Simulation summary

According to RPBE//r2SCAN+rVV10, the reaction O-SiH2(NEt2)* + N2O → O-SiH(NEt2)(OH)* + N2 (oxidant's insertion; following O-H* + SiH2(NEt2)2 → O-SiH2(NEt2)* + HNEt2; the grafted Si is bonded to one O of the surface) on α-cristobalite SiO2(101) surface with a single-silanol density of 4.9 nm⁻² (periodic surface cell, 1.63 nm²) (remark: not checked against measurements) has an activation barrier (from the adsorbed state) of 1.99 eV, a transition-state energy (relative to the separated reactants) of 2.17 eV, a reverse barrier (from the adsorbed products) of 5.73 eV and an overall barrier (largest rise from any state to a later one, desorption included) of 2.17 eV. At the r2SCAN+rVV10 level, the etch step (*Si)SiF3 + *Si-F → *Si-*Si + SiF4(g) (SiF4 leaving, with a neighbour's F; once the site has reacted with 2 F2) on F-terminated Si(110) (one F per surface Si atom) (supercell cross-section 1.25 nm²) (remark: this method missed its lab check on barriers; a higher saddle may lie on the way; the saddle covers only a later part of the step) shows an activation barrier of 1.19 eV. At the RPBE//r2SCAN+rVV10 level, the reaction Hf-N-H* + TaCl5 → Hf-N-TaCl4* + HCl (next cycle's ligand exchange; following N-H* + HfCl4 → N-HfCl3* + HCl and then N-HfCl3* + NH3 → N-HfCl2(NH2)* + HCl and then N-HfCl2(NH2)* + NH3 → N-HfCl(NH2)2* + HCl and then N-HfCl(NH2)2* + NH3 → N-Hf(NH2)3* + HCl; the grafted Hf is bonded to one N and two NH2 of the surface) on (0001) surface of β-Si3N4 covered by 6.0 NH2 and 6.0 NH per nm² (periodic surface cell, 1.50 nm²) (remark: r2SCAN+rVV10 missed its lab check on barriers; a higher saddle may lie on the way; other bonds change too) shows an activation barrier (from the adsorbed state) of 0.23 eV and an overall barrier (largest rise from any state to a later one, desorption included) of 1.12 eV. At the r2SCAN+rVV10 level, the reaction Mo(C6H6)2 → C12H11Mo* + H* (by C-H scission, on the surface's metal atoms) at a full inhibitor layer of bis(dimethylamino)dimethylsilane (bound by SiMe2(NMe2)2 → SiC4H12N* + C2H6N*; 1.1 per nm²) on pristine TiN(100) (simulation cell cross-section 1.78 nm²) (remark: not checked against measurements; from a constrained structure, not a true saddle; its electronic state is in doubt) shows an activation barrier (from the adsorbed state) of 1.95 eV. According to rev-vdW-DF2//r2SCAN+rVV10, the reaction H* + H* → H2(g) (recombinative desorption) at neighbouring atoms of two dimers in one row (Ge-H and Ge-H) on H-covered Si(001)-2×1, with its top two layers of Ge (periodic surface cell, 2.36 nm²) (remark: r2SCAN+rVV10 missed its lab check on barriers) has an activation barrier of 1.31 eV, a reverse barrier (from the adsorbed products) of -0.07 eV and an overall barrier (largest rise from any state to a later one, desorption included) of 1.38 eV. According to ωB97M-V//r2SCAN+rVV10, the reaction O-H* + TaCl5 → O-TaCl4* + HCl (first ligand exchange) on hydroxylated monoclinic HfO2(001) with 7.6 bridging OH/nm² (periodic surface cell, 1.06 nm²) (remark: r2SCAN+rVV10 missed its lab check on barriers; a lower path may exist) has an activation barrier (from the adsorbed state) of 0.85 eV, a transition-state energy (relative to the separated reactants) of -1.72 eV and an overall barrier (largest rise from any state to a later one, desorption included) of 0.85 eV. At the optB88-vdW//r2SCAN+rVV10 level, the reaction HfCp2Me2 → Hf(C5H5)2Me* + Me* (with one of the surface's OH pulled off it and onto the Hf in the product's settled form, so that the unit has no bond to the surface; HfCp2Me2 = bis(cyclopentadienyl)dimethylhafnium) on Cu2O(100) model of the Cu native oxide, with 5.6 bridging OH sites per nm² (simulation cell cross-section 1.43 nm²) (remark: r2SCAN+rVV10 missed its lab check on barriers) shows an activation barrier (from the adsorbed state) of 1.06 eV and a transition-state energy (relative to the separated reactants) of 0.07 eV. At the rev-vdW-DF2//r2SCAN+rVV10 level, the reaction OH* + MeSO3H → O3SMe* + H2O (surface group's replacement) on hydroxylated MgO(111) with a bridging OH surface density of 13.1 per nm² (periodic surface cell, 0.91 nm²) (remark: not checked against measurements; a higher saddle may lie on the way; a lower path may exist; the saddle covers only a later part of the step; the saddle may be that of another motion) shows an activation barrier (from the start of the path) of 0.79 eV, a transition-state energy (relative to the separated reactants) of -0.74 eV and a reverse barrier (from an intermediate) of 0.80 eV.